{"formula": "AgHg2GaS4", "sg": "I-42m", "case": "(110) surface, ending in half a plane of Hg over S, from the bulk band edges", "xc": "DFT (r2SCAN)", "conduction band minimum below the vacuum level [eV]": 5.50}
{"formula": "3R-MoSeS", "sg": "R3m", "case": "neutral Mo vacancy, Mo-rich", "xc": "r2SCAN+rVV10", "defect formation energy [eV]": 6.60}
{"formula": "HfCuGa", "sg": "P63/mmc", "case": "(0001) surface, ending in Hf over CuGa", "xc": "DFT (r2SCAN)", "E_vac − EF [eV]": 2.99}
{"formula": "PaGa2PbBr8", "sg": "P2/m", "xc": "r2SCAN+rVV10", "μ0M [T]": 0.027}
{"formula": "rhombohedral Cr2Se3", "sg": "R-3", "case": "(11-26) surface plane, outermost layer 3 Se, subsurface Cr", "xc": "DFT (r2SCAN)", "perpendicular relaxation of the outermost selenium atoms away from the slab's central plane [Å]": 0.01}
{"formula": "MgCaP2O7", "sg": "P-1", "case": "aluminum-on-magnesium substitution", "xc": "r2SCAN with HSE06 band edges", "remark": "further charges may be stable", "number of unpaired electrons in the +1 charge state": 0.00, "number of unpaired electrons in the 0 charge state": 1}
{"formula": "CdHfCl6", "sg": "P-31c", "xc": "hybrid DFT (HSE06)", "computed band gap of the monolayer [eV]": 5.14}
{"formula": "Hg0.486Mg0.514Te", "sg": "F-43m", "case": "random alloy", "xc": "hybrid DFT (HSE06)", "computed E_gap [eV]": 1.47}